{"compound": "ε-Cu₃Sn", "space_group": "Pmmn", "system": "ε_biax = +3.6% in the (001) plane", "method": "DFT (r2SCAN)", "remark": "doubtful", "E(ε) − E(0) [meV per atom]": 14.49}
{"compound": "zinc-blende AlAs", "space_group": "F-43m", "system": "+2.25% shear strain between [110] and [001]", "method": "GFN1-xTB (tight binding)", "E(ε) − E(0) [meV per atom]": 1.291, "shear stress [GPa]": 0.857}
{"compound": "GaIn₂Sb₃", "space_group": "P3m1", "system": "ε_biax = +2% in the (0001) plane", "method": "DFT (PBEsol)", "E(ε) − E(0) [meV per atom]": 6.966, "mean biaxial stress (tension positive) [GPa]": 1.699}
{"compound": "BiCuOSe", "space_group": "P4/nmm", "system": "-1.6% axial strain in the [100] direction", "method": "PET-MAD-S 1.6 (machine-learned potential)", "E(ε) − E(0) [meV per atom]": 1.395, "uniaxial stress (+ tensile, − compressive) [GPa]": -1.586}
{"compound": "orthorhombic tridymite (SiO2)", "space_group": "C2221", "system": "+2.25% shear strain between [001] and [010]", "method": "MACE-MPA-0 (machine-learned potential)", "E(ε) − E(0) [meV per atom]": 0.920, "shear stress [GPa]": 0.824}
{"compound": "MnFeCoSn", "space_group": "F-43m", "system": "-2.25% uniaxial strain along [110]", "method": "PET-OMat-S (machine-learned potential)", "E(ε) − E(0) [meV per atom]": 4.028, "uniaxial stress (+ tensile, − compressive) [GPa]": -4.276}
{"compound": "FeNi₃Pt", "space_group": "I4mm", "system": "ε_biax = +2% in the (001) plane", "method": "PET-OMat-S (machine-learned potential)", "E(ε) − E(0) [meV per atom]": 5.622, "mean biaxial stress (tension positive) [GPa]": 3.435}
{"compound": "S₂W", "system": "atomically thin sheet, +1.5% equibiaxial in-plane strain", "method": "DFT (PBE)", "E(ε) − E(0) [meV per atom]": 7.377, "mean normal membrane stress (tension positive) [N/m]": 2.619}
{"compound": "Bi4AsTe4Cl", "space_group": "C2/m", "system": "-2% biaxial strain in the (100) plane", "method": "PBE+D3(BJ)", "E(ε) − E(0) [meV per atom]": 5.256, "mean biaxial stress (tension positive) [GPa]": -1.296}
{"compound": "CoNi₃O₄", "space_group": "P2/m", "system": "-0.75% axial strain in the [100] direction", "method": "rigid-ion Morse (force field)", "E(ε) − E(0) [meV per atom]": 0.463, "uniaxial stress (+ tensile, − compressive) [GPa]": -2.126}
{"compound": "O₈Sn₃Ti", "space_group": "Immm", "system": "-4.5% axial strain in the [100] direction", "method": "DFT (r2SCAN)", "E(ε) − E(0) [meV per atom]": 27.55, "uniaxial stress (+ tensile, − compressive) [GPa]": -17.04}
{"compound": "MoFeB2", "space_group": "Pmc21", "system": "+2% biaxial strain in the (100) plane", "method": "SevenNet-l3i5 (machine-learned potential)", "E(ε) − E(0) [meV per atom]": 9.755, "mean biaxial stress (tension positive) [GPa]": 8.224}
{"compound": "Ga3AlN4", "space_group": "P-43m", "system": "+1% biaxial strain in the (110) plane", "method": "DFT (PBE)", "E(ε) − E(0) [meV per atom]": 2.803, "mean biaxial stress (tension positive) [GPa]": 3.871}
{"compound": "Ga₃InSe₂Te₂", "space_group": "P3m1", "system": "ε_biax = -2.4% in the (0001) plane", "method": "PBE+D4", "E(ε) − E(0) [meV per atom]": 9.585, "mean biaxial stress (tension positive) [GPa]": -2.365}
{"compound": "NbO₆RuSr₂", "space_group": "I4/m", "system": "ε_biax = +1.6% in the (001) plane", "method": "MACE-MPA-0 (machine-learned potential)", "E(ε) − E(0) [meV per atom]": 4.457, "mean biaxial stress (tension positive) [GPa]": 3.349}
{"compound": "Mo6PbS8", "space_group": "R-3", "system": "+1.2% biaxial strain in the (0001) plane", "method": "DFT (PBEsol)", "E(ε) − E(0) [meV per atom]": 2.141, "mean biaxial stress (tension positive) [GPa]": 1.576}
{"compound": "BaCaO₆Zr₂", "space_group": "Imm2", "system": "shear strain of +1.5% between the [001] and [010] directions", "method": "DFT (PBEsol)", "E(ε) − E(0) [meV per atom]": 0.802, "shear stress [GPa]": 1.236}
{"compound": "HfVO4", "space_group": "Pmc21", "system": "+1% uniaxial strain along [001]", "method": "DFT (PBEsol)", "remark": "doubtful: it includes the strain energy of another functional's geometry", "E(ε) − E(0) [meV per atom]": -0.391}
{"compound": "hexagonal Cl₃CsMg", "space_group": "P6₃/mmc", "system": "ε_biax = +0.5% in the (0001) plane", "method": "PBEsol+D3(BJ)", "E(ε) − E(0) [meV per atom]": 0.064, "mean biaxial stress (tension positive) [GPa]": 0.249}
{"compound": "Al₂NP", "space_group": "P3m1", "system": "(112̄0) plane strained biaxially by +2%, remaining dimensions unchanged", "method": "PET-OMAD-S (machine-learned potential)", "E(ε) − E(0) [meV per atom]": 10.40, "mean biaxial stress (tension positive) [GPa]": 5.264}
{"compound": "BAlNP", "space_group": "R3m", "system": "+2% biaxial strain in the (0001) plane, other dimensions held", "method": "DFT (PBEsol)", "E(ε) − E(0) [meV per atom]": 12.15, "mean biaxial stress (tension positive) [GPa]": 8.287}
{"compound": "beta-SbO2", "space_group": "C2/c", "system": "+1.5% uniaxial strain along [100]", "method": "PET-OMAD-S+D3(BJ) (machine-learned potential)", "E(ε) − E(0) [meV per atom]": 1.875, "uniaxial stress (+ tensile, − compressive) [GPa]": 3.212}
{"compound": "AlCu", "space_group": "P4/mmm", "system": "ε_biax = +1.5% in the (001) plane", "method": "DFT (r2SCAN)", "remark": "doubtful", "E(ε) − E(0) [meV per atom]": 3.070}
{"compound": "NbSc₂Se₆Ta", "space_group": "R3", "system": "ε_biax = +1% in the (0001) plane", "method": "SevenNet-0 (machine-learned potential)", "E(ε) − E(0) [meV per atom]": 1.413, "mean biaxial stress (tension positive) [GPa]": 0.978}
{"compound": "Se₆SiW₆Zn", "space_group": "P6̄", "system": "+1.5% axial strain in the [0001] direction", "method": "PET-MAD-S 1.6 (machine-learned potential)", "E(ε) − E(0) [meV per atom]": 2.956, "uniaxial stress (+ tensile, − compressive) [GPa]": 3.291}
{"compound": "AlAu₂Mg", "space_group": "P6₃/mmc", "system": "-3% strain along [0001], no Poisson relaxation", "method": "EAM (force field)", "E(ε) − E(0) [meV per atom]": 9.265, "uniaxial stress (+ tensile, − compressive) [GPa]": -5.475}
{"compound": "tetragonal CaO₃Ti", "system": "ε_biax = -2.4% in the (001) plane", "method": "DFT (PBE)", "E(ε) − E(0) [meV per atom]": 13.46, "mean biaxial stress (tension positive) [GPa]": -7.870}
{"compound": "ordered Sn₀.₅Ge₀.₂₅Si₀.₂₅", "space_group": "P4̄m2", "system": "(001) plane strained biaxially by +1%, remaining dimensions unchanged", "method": "MACE-MPA-0 (machine-learned potential)", "E(ε) − E(0) [meV per atom]": 2.233, "mean biaxial stress (tension positive) [GPa]": 1.241}
{"compound": "fluorite-type Al₂Cu", "system": "ε_biax = +1.5% in the (001) plane", "method": "PET-OMat-S (machine-learned potential)", "E(ε) − E(0) [meV per atom]": 2.884, "mean biaxial stress (tension positive) [GPa]": 1.984}
{"compound": "Co₃NiSi₈", "space_group": "C2/m", "system": "ε_biax = -1.5% in the (100) plane", "method": "GFN1-xTB (tight binding)", "E(ε) − E(0) [meV per atom]": 3.956, "mean biaxial stress (tension positive) [GPa]": -3.194}
{"compound": "ordered W₀.₅Mo₀.₅Se₂", "system": "atomically thin sheet, +1.6% equibiaxial in-plane strain", "method": "PET-OMat-S (machine-learned potential)", "E(ε) − E(0) [meV per atom]": 6.395, "mean normal membrane stress (tension positive) [N/m]": 1.962}
{"compound": "ordered Mg₀.₅Zn₀.₅Se", "space_group": "P3m1", "system": "ε_biax = -1.6% in the (0001) plane", "method": "PET-OMAD-S+D3(BJ) (machine-learned potential)", "E(ε) − E(0) [meV per atom]": 3.761, "mean biaxial stress (tension positive) [GPa]": -1.648}